Calculated properties

## hexagonal Sc4C2AsS in P-6m2, No. 187
DFT-r2SCAN results
interband part of Im ε(ω) at a photon energy of 0.5 eV: 1.9
interband part of Im ε(ω) at a photon energy of 0.75 eV: 2.1
interband part of Im ε(ω) at a photon energy of 1 eV: 4.8
interband part of Im ε(ω) at a photon energy of 1.25 eV: 13
interband part of Im ε(ω) at a photon energy of 1.5 eV: 10
interband part of Im ε(ω) at a photon energy of 2 eV: 10

## orthorhombic Mo2C
DFT-r2SCAN results
interband part of Im ε(ω) at a photon energy of 3 eV: 18
interband part of Im ε(ω) at a photon energy of 5 eV: 11